First-principles data

When ZnO$_2$ (001) (space group Pa$\bar{3}$, #205) (9.8 Å film) is calculated with WC, the E$_{vac}$ − E$_{CBM}$ is 3.14 eV.
When Mg$_4$RhAu$_2$Ag (11$\bar{2}$0) (space group R$\bar{3}$m, #166) (11.3 Å film) is calculated with DFT-r2SCAN, the ⟨d$_{NN}$⟩ is 2.712 Å, the film thickness measured between the outermost atomic centers is 9.422 Å and the minimum distance between any two atoms is 2.616 Å.
We ran DFT-r2SCAN on L12 Fe$_3$Ge (311) (6.5 Å film) and found that its E$_{vac}$ − E$_F$ is 4.36 eV.
When a (100)-oriented surface of tetragonal barium copper chromium arsenide (BaCuCrAs₂) (space group I4̄m2, #119) (8.1 Å thick film) is calculated with DFT-PBEsol, the E$_{vac}$ − E$_F$ is 3.66 eV.